Mg$_{2}$TiSn$_{2}$Se$_{8}$ (space group No. 19) by r2SCAN -> shear modulus 20 GPa, Young's modulus 53 GPa
Na$_{2}$ReO$_{4}$ (space group No. 227) by r2SCAN -> energy of formation -1.85 eV per atom
Mg3Cu2Be (space group Fd-3m), (111) surface by r2SCAN -> work function 3.39 eV
Ni$_{9}$CuZn$_{8}$TlTe$_{2}$ (space group No. 119) by r2SCAN -> energy of formation -0.21 eV per atom